{"formula": "solid C2H8OSi (SMILES COC[SiH3])", "case": "molecular crystal, space group Pna21, 8 formula units per primitive cell", "xc": "rev-vdW-DF2", "mean r(Si–C) [Å]": 1.892, "closest intermolecular Si···H contact [Å]": 2.96, "closest intermolecular Si···C contact [Å]": 3.79, "shortest intermolecular Si···Si distance [Å]": 4.27}
{"formula": "solid C10H32Si6 (SMILES C[SiH]1[Si](C)(C)[Si](C)(C)[SiH](C)[Si](C)(C)[Si]1(C)C)", "case": "molecular crystal, space group P21/c, 2 formula units per primitive cell", "xc": "rev-vdW-DF2", "mean r(Si–C) [Å]": 1.901, "mean Si-Si bond length [Å]": 2.353, "shortest intermolecular H···H distance [Å]": 2.22, "closest intermolecular C···H contact [Å]": 2.80, "closest intermolecular Si···H contact [Å]": 3.32}
{"formula": "solid C4H11ClSi (SMILES C[Si](C)(C)CCl)", "case": "molecular crystal, space group Pna21, 4 formula units per primitive cell", "xc": "rev-vdW-DF2", "mean r(Si–C) [Å]": 1.884, "closest intermolecular Cl···H contact [Å]": 2.75, "shortest intermolecular H···H distance [Å]": 2.28, "closest intermolecular C···H contact [Å]": 2.92}